DFT results

crystal & space group & system & theory & spin population summed over all Al atoms [electrons] & spin population summed over all N atoms [electrons] & spin population summed over all Sc atoms [electrons] \\
\hline
wurtzite AlN & P63mc & Sc on Al's site next to a vacancy of N, charge -2, spin 1/2, about C1 symmetry & DD-PBE0 on HSE06 geometries & 0.44 & 0.20 & 0.36 \\